| compound | space group | case | functional | remark | result |
|---|---|---|---|---|---|
| anion dissociation (CoCl₂Br⁻ → CoClBr + Cl⁻, gas phase) | - | - | ωB97M-V//ωB97X-D3(BJ) | not checked against measurements | dissociation energy at 0 K 2.68 eV |
| non-crystalline SiOₓ of composition x = 1.5 (Si₄₄O₆₆ cell) | - | one H2O molecule, energetically preferred site in one glass model, centered 2.79 Å from the nearest atom of the unperturbed network, closest approach H–O at 2.07 Å | r2SCAN on r2SCAN+rVV10 geometries | not checked against measurements; the glass is a bond-switching model | solution energy (from the free gas, negative if bound) -0.46 eV |
| amorphous oxide with a metal composition of In:Ga:Zn = 5:1:6 | - | O atom (bonded to 1 In, 1 Ga and 1 Zn; 3.61 Å from the defect) at interstitial H (charge -1; as a hydroxyl; nearest metals Zn at 2.1 Å, In at 2.4 Å, Zn at 2.5 Å, Zn at 2.6 Å and Zn at 2.9 Å) | r2SCAN | not checked against measurements; a learned potential made the glass; the structure isn't a minimum in HSE06; it may ionize in a larger cell; metals trap two of the electrons, and in HSE06 such forms are almost never as stable as charge +1; includes a lasting rearrangement of the glass; without the cell's charged background, about 0.2 eV higher per unit of positive charge; with the core hole its sign may differ | initial-state O 1s binding-energy shift (relative to its element's mean in the defect-free film) -0.12 eV; initial-state O 1s binding-energy shift (relative to the same atom without the defect) 0.08 eV |
| heavily doped InP (F-43m) with 3.7% substitution of In by Ge ([Ge] = 7.3×10²⁰ cm⁻³) | - | periodic dopant array, charge state q = 0, cell fixed to the undoped r2SCAN+rVV10 lattice, no SOC | r2SCAN | not checked against measurements; its carriers are neither clearly free nor bound | shift of the valence band edge on doping (aligned at the host's cores) -0.035 eV; spectral weight kept by the valence band edge 98 %; share of the valence band edge on Ge 0.3 % |
| NiCp(NO) adsorbed on Ni/Si-terminated NiSi(111) | - | - | r2SCAN+rVV10//rev-vdW-DF2 | the same calculation in rev-vdW-DF2 missed its lab check | adsorption energy (negative if bound) -3.27 eV; formation energy (against Ni(s), CH4(g), NH3(g), H2O(g) and H2(g)) 7.12 eV |
| amorphous oxide with a metal composition of In:Ga:Zn = 3:1:1 | - | O atom (bonded to 2 In, 1 Ga and 1 Zn; 2.89 Å from the defect) at interstitial H (charge -1; as H on metal; nearest metals In at 1.9 Å, In at 1.9 Å, Ga at 2.7 Å, Zn at 3.0 Å and Zn at 3.0 Å) | LAK on r2SCAN geometries | such values missed their lab check; a learned potential made the glass; usually not the lowest form at this charge; includes a lasting rearrangement of the glass | quadrupole coupling C_Q of ¹⁷O 2.58 MHz |
| CH₃N(C)CH₂* → CH₂N(C)CH₂* + H* step on the Ni-terminated δ-Ni₂Si(100) slab (axes b < a < c) | - | - | RPBE//rev-vdW-DF2 | - | activation barrier from the adsorbed reactant 1.08 eV |
| reaction Al(N(CH3)2)(hfac)* → Al(N(CH3)2)* + hfac* on Al-terminated θ-CuAl2(001) | - | hfac: hexafluoroacetylacetonate | harmonic transition-state theory on rev-vdW-DF2 | this method missed its lab check on barriers; the barrier may be too low, as DFT didn't follow the whole path; the barrier may be far too high, as the path may not begin at the reactant's lowest pose | log10 of the forward rate constant in s⁻¹ (200 °C) 2.3; log10 of the forward rate constant in s⁻¹ (300 °C) 4.2; log10 of the forward rate constant in s⁻¹ (400 °C) 5.5 |
| P6₃mc phase of ZnO with 1.39% of its zinc atoms replaced by aluminum (5.9×10²⁰ cm⁻³) | - | neutral dopants in a periodic supercell, undoped r2SCAN lattice parameters, without SOC | r2SCAN | not checked against measurements | band velocity relative to the undoped band's (corrected for the array's band folding, at the Fermi surface) 1; spectral weight kept by the unfolded band (at the Fermi surface) 99 %; share of the band on Al (at the Fermi surface) 0.3 %; share of the band on the replaced atom before doping (at the Fermi surface) 0.6 % |
| interstitial H in amorphous In-Zn-O with an In/Zn atomic ratio of 5/1 | - | H bound to a pair of In atoms at distances of 1.87 and 1.99 Å, q = -1, no O closer to H than the one at 2.69 Å | r2SCAN | a learned potential made the glass; this method's wavenumbers just missed their lab check | highest harmonic wavenumber of H 1359 cm-1; Bader charge of H -0.45 e |
| Si3Ge (P-4m2) with N on 2.08% of the Si sites (7.5×10²⁰ cm⁻³) | - | ordered alloy, periodic array of neutral dopants, site beside 4 Si, at the undoped r2SCAN lattice, site symmetry m | r2SCAN | not checked against measurements | mean nearest-neighbor distance of N 2.177 Å; shortest nearest-neighbor distance of N 1.840 Å; longest nearest-neighbor distance of N 3.168 Å; displacement of N from the lattice site 0.61 Å; magnetic moment per dopant 1 μB; mean nearest-neighbor distance of the replaced atom in the undoped host 2.362 Å |
| gaseous CF3CH2 | - | name: 2,2,2-trifluoroethyl radical | B2GP-PLYP-D3(BJ)//ωB97X-D3(BJ) | not checked against measurements | vertical ionization energy 10.73 eV; adiabatic ionization energy (the cation is rearranged) 8.99 eV; vertical electron affinity 0.91 eV; anion vertical detachment energy 1.99 eV |
| SiF₃CH₃(a) → SiF₂CH₃(a) + F(a) on the Si-terminated (111) face of TiSi₂, Strukturbericht C54 | - | - | r2SCAN+rVV10//rev-vdW-DF2 | not checked against measurements | reaction energy (each species adsorbed separately) 0.32 eV |
| MoO₂Br₂(ads) → MoO₂Br(ads) + Br(ads) on Mo(110) at a NH precoverage of 7.1 nm⁻² | - | in-plane cell area 1.12 nm² | harmonic transition-state theory on optB88-vdW//rev-vdW-DF2 | the same calculation in rev-vdW-DF2 missed its lab check on clean surfaces' barriers; the layer rearranges into a higher form than its reference, and a lower one may exist; the layer has a lower arrangement that the search missed; the search may have missed a lower arrangement of the layer; may be too fast, as any rise to the separated fragments isn't counted | log10 of the forward rate constant in s⁻¹ (200 °C) 5.8; log10 of the forward rate constant in s⁻¹ (300 °C) 7.0; log10 of the forward rate constant in s⁻¹ (400 °C) 7.8 |
| electron-impact ion-pair formation from gas-phase Co(CO)(NO)(PH₃) producing Co(CO)(NO)⁻ and PH₃⁺ | - | - | r2SCAN-D4//ωB97X-D3(BJ) | not checked against measurements | thermochemical threshold energy at 0 K 9.58 eV |
| RuAl | Pm-3m | Nb on Al's site | r2SCAN | - | relaxation volume (216-site supercell) 5.5 Å³; distance from the defect atom to the nearest Ru atom 2.62 Å; Bader charge of the Nb defect atom 1.37 e |